Task: estimate the r2SCAN result for Ga$_4$V$_5$ [I4/mmm] (+2.25% biaxial strain parallel to (001)).
Answer: density of states within about 0.2 eV of the Fermi level 0.492 states/eV per atom and mean in-plane stress, positive in tension 3.737 GPa

Task: estimate the LDA result for Pd$_7$Ir [Fm$\bar{3}$m].
Answer: density of states within about 0.2 eV of the Fermi level 1.688 states/eV per atom

Q: What does PBEsol+SOC give for TiSi$_3$VC$_5$ [P3m1]?
A: The density of states within about 0.2 eV of the Fermi level is 0.344 states/eV per atom.

Q: What does GAM give for Zr$_5$Se$_4$ [I4/m] (uniaxially strained by -1% along [110])?
A: The density of states within about 0.2 eV of the Fermi level is 0.638 states/eV per atom.

Q: What does LDA give for Ba2CuH6 [I4/mmm]?
A: The density of states within about 0.2 eV of the Fermi level is 0.148 states/eV per atom.

Task: estimate the LDA result for NiBa$_4$P [P2/m].
Answer: density of states within about 0.2 eV of the Fermi level 0.584 states/eV per atom

Task: estimate the TPSS result for rutile-type TaO$_2$ (-1.2% biaxial strain parallel to (110)).
Answer: density of states within about 0.2 eV of the Fermi level 0.360 states/eV per atom

Q: What does r2SCAN-L give for Ru$_2$ReSb [Fm$\bar{3}$m] (in the unit cell of MnRu$_2$Sb)?
A: The density of states within about 0.2 eV of the Fermi level is 0.596 states/eV per atom, the mean Fermi velocity is 3.693 10⁵ m/s, the spin polarisation near the Fermi level is 67.31 % and the largest spin moment on one atom is 1.848 μB.